First-principles data

Calculations on the reaction Mo(cht)(CO)3 → C10H7MoO3* + H* (by C-H scission; Mo(cht)(CO)3 = tricarbonyl(cycloheptatriene)molybdenum) at a full inhibitor layer of butanethiol (bound by BuSH → C4H9S* + ½ H2; 6.1 per nm²) on bare tungsten(110) (1.48 nm² cell, gas at 10 Pa) with transition-state theory on rev-vdW-DF2//r2SCAN+rVV10 (remark: not checked against measurements; from a constrained structure, not a true saddle; the inhibitors move aside, over an unknown barrier; with estimated vibrations) yield a log10 of the reaction probability per collision (250 °C) of -76.3. With transition-state theory on ωB97M-V//r2SCAN+rVV10, we obtain for the reaction C4H7O2* + H2O → nPrCOOH + OH* at a full inhibitor layer of butanoic acid (bound by nPrCOOH + OH* → C4H7O2* + H2O; 5.0 per nm²) on non-crystalline HfO2 with 6.7 surface OH groups per square nanometer (1.19 nm² cell, gas at 10 Pa) (remark: r2SCAN+rVV10 missed its lab check on layers' densities and losses; one patch of a glass that a learned potential made; the products lie above the transition state; the saddle covers only an earlier part of the step; the saddle may be that of another motion; the top comes before the co-reactant splits; with estimated vibrations) a log10 of the reaction probability per collision (250 °C) of -10.5. With transition-state theory on rev-vdW-DF2//r2SCAN+rVV10, we obtain for the reaction RuO4 → RuO3* + O* at a full inhibitor layer of butyltrihydroxysilane (bound by Si(nBu)(OH)3 → SiC4H11O3* + ½ H2; 5.1 per nm²) on bare ruthenium(0001) (1.57 nm² cell, gas at 10 Pa) (remark: not checked against measurements; from a constrained structure, not a true saddle; with estimated vibrations) a log10 of the reaction probability per collision (250 °C) of 0.0. Calculations on the reaction [C2H5S]* + Ru(tmm)(CO)3 → [C2H5S]Ru(tmm)(CO)2* + CO (Ru(tmm)(CO)3 = tricarbonyl(trimethylenemethane)ruthenium) at a full inhibitor layer of diethyl disulfide (bound by Et2S2 → 2 C2H5S*; 2.8 per nm²) on bare TiN(100) surface (1.78 nm² cell, gas at 10 Pa) with transition-state theory on rev-vdW-DF2//r2SCAN+rVV10 (remark: not checked against measurements; a higher saddle may lie on the way; from a constrained structure, not a true saddle; with estimated vibrations) yield a log10 of the reaction probability per collision (250 °C) of -28.8. With transition-state theory on r2SCAN+rVV10, we obtain for the reaction MoO2Cl2 → MoO2Cl* + Cl* at a full inhibitor layer of tris(dimethylamino)(methyl)silane (bound by SiMe(NMe2)3 → SiC5H15N2* + C2H6N*; 1.3 per nm²), less one molecule per cell, on bare molybdenum(110) (1.54 nm² cell, gas at 10 Pa) (remark: not checked against measurements; an upper limit; with estimated vibrations) a log10 of the reaction probability per collision (400 °C) of 0.0.